| crystal | space group | case | theory | remark | B 1s core-level shift with respect to B_Si in the -1 charge state [eV] |
|---|---|---|---|---|---|
| diamond cubic Si | Fd-3m | B on Si's site next to interstitial Cu, charge 0, atom: B with 4 Si at 2.06 to 2.16 Å and 1 Cu at 2.10 Å, part of the defect | HSE06 ΔSCF on r²SCAN geometries | such values missed their lab check, which had only other elements; one k-point can split like atoms by about 0.3 eV | 0.85 |